Simulation summary

rhombohedral ZnGePAs (R3m) by revPBE+D3(BJ) => electronic density of states near the Fermi level (within about 0.4 eV) 0.083 states/eV per atom
trigonal Si$_2$GeSn (P3m1), Bi at the Sn position ($\mathrm{Bi_{Sn}}$), with 25% bismuth by GGA-PBEsol => electronic density of states near the Fermi level (within about 0.4 eV) 0.218 states/eV per atom
Mo3Sb7 (Im-3m) by LAK (remark: doubtful) => electronic density of states near the Fermi level (within about 0.4 eV) 0.686 states/eV per atom
cubic Y-Th compound YTh$_3$ (Pm$\bar{3}$m), La at the Th position ($\mathrm{La_{Th}}$), 1/24 substitution by r²SCAN+D3(BJ) => electronic density of states near the Fermi level (within about 0.4 eV) 1.467 states/eV per atom